Simulation summary

Q: What does DD-r2SCAN give for the V_O-Sn_Hf complex in monoclinic HfO2 (lowest formation energy configuration for each q) (remark: not checked against measurements)?
A: The relaxation volume of the defect with charge -1, electron chemical potential at the VBM is 6.1 Å^3 and the relaxation volume in charge state -1 with the Fermi level at the conduction band minimum is 4.9 Å^3.

Q: What does HSE give for the point defect Mg_i in GaP (in the lowest-energy configuration along its migration path) (remark: not checked against measurements)?
A: The relaxation volume of the defect with charge +2, electron chemical potential at the VBM is 19.5 Å^3 and the relaxation volume in charge state +2 with the Fermi level at the conduction band minimum is 13.1 Å^3.

Q: What does DD-r2SCAN give for the H_i-V_O complex in wurtzite BeO (lowest formation energy configuration for each q) (remark: not checked against measurements)?
A: The relaxation volume of the defect with charge -1, electron chemical potential at the VBM is 3.6 Å^3, the relaxation volume in charge state -1 with the Fermi level at the conduction band minimum is -4.6 Å^3, the dΔE_f/dε for (001) in-plane biaxial strain (positive in tension), q = -1, εF = 0 at the VBM is -122 meV/%, the rate of change of the formation energy with uniaxial-stress tensile strain along [100], q = -1, Fermi energy at the valence band edge, lowest value over orientations is -66 meV/% and the maximum strain derivative of the defect formation energy over orientations, uniaxial tension along [100], charge state -1, Fermi level at the VBM is -36 meV/%.

Task: estimate the r²SCAN result for Si migration by the vacancy mechanism in Ti3SiC2 [P63/mmc] (self-diffusion).
Answer: relaxation volume Ω_rel of the lowest-energy state -0.1 Å^3 and relaxation volume at the saddle point 2.0 Å^3